DFT results

1. α-quartz SiO2 (space group P3221), C on O's site next to Ge on Si's site, charge -1, spin 1/2, about C1 symmetry, nucleus: Ge with 3 O at 1.78 Å and 1 C at 1.82 Å, part of the defect, 1.82 Å from the atom with the most spin: r²SCAN on HSE06 geometries (remark: the isotropic part lacks core polarization) isotropic ⁷³Ge hyperfine constant 27.3 MHz, ⁷³Ge axial hyperfine parameter b (defined by A∥ = a + 2b) -1.98 MHz